When hcp Ag (-1% biaxial strain in the (11-20) plane) is calculated with TPSS, the DOS near EF (about ±0.2 eV) is 0.279 states/eV per atom and the mean carrier speed at the Fermi energy is 13.54 10⁵ m/s.

We ran r2SCAN+D3(BJ) on Br3F [Cmc21] (remark: without LO-TO splitting) and found that its top zone-centre optical mode is 451 cm⁻¹.

We ran DFT (PBEsol) on Zn3SnTe4 [I-42m] and found that its volume per atom is 32 Å³/atom.

We ran HSE12 on Ir5Ni [P4/mmm] (+1% biaxial strain in the (110) plane) and found that its DOS near EF (about ±0.2 eV) is 0.598 states/eV per atom, its E_strained − E_unstrained is 5.557 meV/atom and its average in-plane stress (tensile positive) is 6.404 GPa.

When Li2CuBi [F-43m] is calculated with DFT (r2SCAN), the DOS near EF (about ±0.2 eV) is 0.008 states/eV per atom.

We ran MACE-MPA-0 (machine-learned potential) on Nb4TaC2N3 [P-6m2] and found that its B0 is 342 GPa.

When YLuCo2C2 [Fmmm] is calculated with MACE-MPA-0 (machine-learned potential), the formation energy is -0.4 eV per atom.

We ran hybrid DFT (HSE06) on YAgGa [P-6m2] and found that its computed energy gap is 0.0 eV.

We ran evGW0@r2SCAN on K2NaInF6 [Fm-3m] and found that its computed energy gap is 10.1 eV.

When rhombohedral Sb2Te3 [R-3m] (+3.6% shear strain between [1-100] and [11-20]) is calculated with DFT-LDA, the E_strained − E_unstrained is 3.853 meV/atom and the shear stress τ is 1.110 GPa.

When Li2CdI4 [P-42m] (+2.4% biaxial strain in the (001) plane, other dimensions held) is calculated with r2SCAN+D3(BJ)-ATM, the lowest optical phonon frequency at Γ (imaginary shown as negative) is 40.20 cm⁻¹, the mean electronic dielectric constant ε∞ is 3.418, the mean long-wavelength refractive index is 1.849 and the signed birefringence (nε − nω) is 0.004.

We ran vdW-DF2 on Sr2P [R-3m] and found that its DOS near EF (about ±0.4 eV) is 0.560 states/eV per atom.